DFT results

Compound	Case	Functional	Remark	Result
beta-trisilicon tetranitride	C dopant on a N site complexed with a P dopant on a Si site (C_{N}–P_{Si}), charge 0, on the N site with 3 Si at 1.73 to 1.74 Å, atom: C with 1 P at 1.66 Å and 2 Si at 1.77 to 1.78 Å, part of the defect	PBEsol ΔSCF on r²SCAN geometries	such values missed their lab check	C 1s binding energy minus that of carbon substituting for silicon in charge state 0 -7.07 eV
epitaxial W strained to the in-plane lattice of Al(100)	-	r²SCAN+rVV10	-	lattice mismatch strain with respect to the film's own bcc (100) (positive for a film in tension) -10.8 %; epitaxial strain relative to fcc (100) at the same volume per atom (positive = tensile) 0.2 %